DFT results

DFT-HSE06 gives K4H2SeSI2 (Pm) (remark: doubtful: it includes the strain energy of another functional's geometry) an excess enthalpy over a mechanical mixture of P21/m K2HSI and P21/m K2HSeI of 1.323 meV per atom.